DFT results

Within r2SCAN meta-GGA, ordered Sn<sub>0.5</sub>Ge<sub>0.5</sub> (P-6m2) (uniaxially strained by -3% along [0001]) is found to have a mean density of states in a window of roughly ±0.2 eV centred on E<sub>F</sub> of 0.040 states/eV per atom, an energy difference ΔE with respect to the unstrained lattice of 10.52 meV per atom and a longitudinal stress in uniaxial tension (+) or compression (−) of -3.825 GPa. Within DFT (PBEsol), ScCuIn (F-43m) (constrained to the ScZnIn lattice) is found to have a mean density of states in a window of roughly ±0.2 eV centred on E<sub>F</sub> of 1.188 states/eV per atom, a mean magnitude of the group velocity on the Fermi surface of 2.693 10⁵ m/s, a free-carrier plasma energy averaged over all directions of 3.709 eV and a direction-averaged resistivity scaling figure of merit (ρ<sub>0λ</sub>) of 12.80 10⁻¹⁶ Ω m². Within DFT (PBEsol), AgCuFe<sub>2</sub>O<sub>4</sub> (P-6m2) is found to have a mean density of states in a window of roughly ±0.2 eV centred on E<sub>F</sub> of 0.848 states/eV per atom, a spin polarization near E<sub>F</sub> of -90.27 %, a G<sub>VRH</sub> of 23.58 GPa, a Hill-averaged Young's modulus of 67.61 GPa, a c<sub>11</sub> of 187.6 GPa and a c<sub>12</sub> of 171.6 GPa. Within r2SCAN meta-GGA, Ti<sub>4</sub>NiPd (P4/mmm) is found to have a mean density of states in a window of roughly ±0.2 eV centred on E<sub>F</sub> of 0.662 states/eV per atom. SrCu<sub>2</sub>SiAs (I4mm) was studied in HSE06 hybrid DFT, where its mean density of states in a window of roughly ±0.2 eV centred on E<sub>F</sub> equals 0.188 states/eV per atom. Within rev-vdW-DF2, NbPt<sub>2</sub>Ag (P4/mmm) is found to have a mean density of states in a window of roughly ±0.2 eV centred on E<sub>F</sub> of 0.739 states/eV per atom and a mean magnitude of the group velocity on the Fermi surface of 3.647 10⁵ m/s. Within DFT-LDA, B11 TiAu (P4/nmm) is found to have a mean density of states in a window of roughly ±0.2 eV centred on E<sub>F</sub> of 0.528 states/eV per atom and a mean magnitude of the group velocity on the Fermi surface of 4.222 10⁵ m/s. Within HSE06 hybrid DFT, WTiSi<sub>3</sub>C<sub>5</sub> (P3m1) (-2.4% uniaxial deformation along [11-20], cell otherwise fixed) (remark: doubtful: the cells may differ in a second way, such as a distortion that only some of them made, so their differences needn't come from the stated change) is found to have a mean density of states in a window of roughly ±0.2 eV centred on E<sub>F</sub> of 0.131 states/eV per atom, an energy difference ΔE with respect to the unstrained lattice of 4.246 meV per atom and a longitudinal stress in uniaxial tension (+) or compression (−) of -8.789 GPa. Within HSE06 hybrid DFT, Zn<sub>7</sub>Rh (Fm-3m) (remark: doubtful) is found to have a mean density of states in a window of roughly ±0.2 eV centred on E<sub>F</sub> of 0.294 states/eV per atom. RuRh<sub>4</sub>Al<sub>5</sub> (P4/mmm) was studied in WC, where its mean density of states in a window of roughly ±0.2 eV centred on E<sub>F</sub> equals 0.234 states/eV per atom. Ge3SSeTe4 (P3m1, trigonal) was studied in BEEF-vdW (remark: doubtful: it relaxed to a cell whose proportions differ from the given one's by over 8%), where its mean density of states in a window of roughly ±0.2 eV centred on E<sub>F</sub> equals 0.607 states/eV per atom. Within r²SCAN+rVV10, Y3Au2CuAl3 (P-62m) is found to have a mean density of states in a window of roughly ±0.2 eV centred on E<sub>F</sub> of 0.415 states/eV per atom. BaMgPd<sub>2</sub>Zn<sub>2</sub> (P-3m1) was studied in r²SCAN+SOC, where its mean density of states in a window of roughly ±0.2 eV centred on E<sub>F</sub> equals 0.412 states/eV per atom. Al<sub>2</sub>Rh (Pmmm) was studied in r2SCAN meta-GGA, where its mean density of states in a window of roughly ±0.2 eV centred on E<sub>F</sub> equals 0.276 states/eV per atom, its free-carrier plasma energy averaged over all directions equals 5.027 eV and its direction-averaged resistivity scaling figure of merit (ρ<sub>0λ</sub>) equals 13.98 10⁻¹⁶ Ω m². Within vdW-DF-cx, Sc<sub>2</sub>P (P4/nmm) is found to have a mean density of states in a window of roughly ±0.2 eV centred on E<sub>F</sub> of 0.738 states/eV per atom. Within DFT (PBEsol), Ta2CrRu (Fm-3m) is found to have a mean density of states in a window of roughly ±0.2 eV centred on E<sub>F</sub> of 0.305 states/eV per atom, a mean magnitude of the group velocity on the Fermi surface of 4.727 10⁵ m/s, a G<sub>VRH</sub> of 112.9 GPa, a Hill-averaged Young's modulus of 296.4 GPa, a c<sub>11</sub> of 488.8 GPa and a c<sub>12</sub> of 152.2 GPa. TaAgPtPd (I-4m2) (constrained to the TaRhPtPd lattice) was studied in HSE06 hybrid DFT, where its mean density of states in a window of roughly ±0.2 eV centred on E<sub>F</sub> equals 0.756 states/eV per atom and its mean magnitude of the group velocity on the Fermi surface equals 2.633 10⁵ m/s. Ca<sub>2</sub>Zn<sub>3</sub>Al (Cm) was studied in DFT-LDA, where its mean density of states in a window of roughly ±0.2 eV centred on E<sub>F</sub> equals 0.479 states/eV per atom. ScYPtGa (Amm2) was studied in r2SCAN meta-GGA, where its mean density of states in a window of roughly ±0.2 eV centred on E<sub>F</sub> equals 0.680 states/eV per atom, its mean magnitude of the group velocity on the Fermi surface equals 3.452 10⁵ m/s, its free-carrier plasma energy averaged over all directions equals 3.362 eV and its direction-averaged resistivity scaling figure of merit (ρ<sub>0λ</sub>) equals 16.16 10⁻¹⁶ Ω m². WRu2Ni (P4/mmm) (-1% uniaxial strain along [001]) was studied in HSE06 hybrid DFT, where its mean density of states in a window of roughly ±0.2 eV centred on E<sub>F</sub> equals 0.336 states/eV per atom, its mean magnitude of the group velocity on the Fermi surface equals 7.119 10⁵ m/s, its energy difference ΔE with respect to the unstrained lattice equals 1.136 meV per atom and its longitudinal stress in uniaxial tension (+) or compression (−) equals -2.659 GPa. Within r2SCAN meta-GGA, LaIrAl<sub>3</sub> (I4mm) is found to have a mean density of states in a window of roughly ±0.2 eV centred on E<sub>F</sub> of 0.572 states/eV per atom, a G<sub>VRH</sub> of 40.10 GPa, a Hill-averaged Young's modulus of 105.8 GPa, a c<sub>11</sub> of 147.2 GPa, a c<sub>12</sub> of 53.68 GPa and a c<sub>13</sub> of 77.98 GPa. Sr2PtZn3 (R-3m) was studied in HSE06 hybrid DFT, where its mean density of states in a window of roughly ±0.2 eV centred on E<sub>F</sub> equals 0.509 states/eV per atom. Nb<sub>2</sub>IrZn (P4/mmm) was studied in N12, where its mean density of states in a window of roughly ±0.2 eV centred on E<sub>F</sub> equals 0.790 states/eV per atom, its mean magnitude of the group velocity on the Fermi surface equals 4.331 10⁵ m/s, its free-carrier plasma energy averaged over all directions equals 5.782 eV, its ħω_p,ab equals 6.401 eV, its Drude plasma energy ħω_p along the c axis equals 4.284 eV and its direction-averaged resistivity scaling figure of merit (ρ<sub>0λ</sub>) equals 7.787 10⁻¹⁶ Ω m². Within v2-sregTM, WVSiGe (Pmm2) (constrained to the WTiSiGe lattice) is found to have a mean density of states in a window of roughly ±0.2 eV centred on E<sub>F</sub> of 0.733 states/eV per atom. Within vdW-DF-cx, ordered Ta<sub>0.5</sub>Nb<sub>1.5</sub>Se (P4mm) ((001) in-plane biaxial strain of +3%) is found to have a mean density of states in a window of roughly ±0.2 eV centred on E<sub>F</sub> of 0.539 states/eV per atom, an energy difference ΔE with respect to the unstrained lattice of 35.17 meV per atom and an average in-plane stress (tensile positive) of 9.715 GPa. Heusler FeCo<sub>2</sub>Ga (+1.5% uniaxial deformation along [111], cell otherwise fixed) was studied in DFT (PBEsol), where its mean density of states in a window of roughly ±0.2 eV centred on E<sub>F</sub> equals 0.290 states/eV per atom, its mean magnitude of the group velocity on the Fermi surface equals 5.874 10⁵ m/s, its spin polarization near E<sub>F</sub> equals 52.23 %, its highest spin moment of any atom equals 2.776 μ_B, its energy difference ΔE with respect to the unstrained lattice equals 3.107 meV per atom and its longitudinal stress in uniaxial tension (+) or compression (−) equals 5.762 GPa. ScMo5 (C2/m) (-1.5% biaxial strain in the (001) plane) was studied in DFT (PBEsol), where its mean density of states in a window of roughly ±0.2 eV centred on E<sub>F</sub> equals 0.691 states/eV per atom, its energy difference ΔE with respect to the unstrained lattice equals 9.418 meV per atom and its average in-plane stress (tensile positive) equals -6.351 GPa. Within r2SCAN meta-GGA, TaNi<sub>2</sub> (P6/mmm) is found to have a mean density of states in a window of roughly ±0.2 eV centred on E<sub>F</sub> of 1.202 states/eV per atom and a mean magnitude of the group velocity on the Fermi surface of 3.635 10⁵ m/s. Within r²SCAN+rVV10, Ir4GeSi (P4/mmm) is found to have a mean density of states in a window of roughly ±0.2 eV centred on E<sub>F</sub> of 0.808 states/eV per atom. YTiNi<sub>4</sub>Ga<sub>2</sub> (P-6m2) (constrained to the YScNi<sub>4</sub>Ga<sub>2</sub> lattice) was studied in r²SCAN+rVV10, where its mean density of states in a window of roughly ±0.2 eV centred on E<sub>F</sub> equals 0.707 states/eV per atom. In<sub>2</sub>Se (P-3m1) was studied in HSEsol+SOC, where its mean density of states in a window of roughly ±0.2 eV centred on E<sub>F</sub> equals 0.279 states/eV per atom and its mean magnitude of the group velocity on the Fermi surface equals 7.097 10⁵ m/s. Within HSE06 hybrid DFT, Sc2SeP (R-3m) is found to have a mean density of states in a window of roughly ±0.2 eV centred on E<sub>F</sub> of 0.318 states/eV per atom and a mean magnitude of the group velocity on the Fermi surface of 6.714 10⁵ m/s.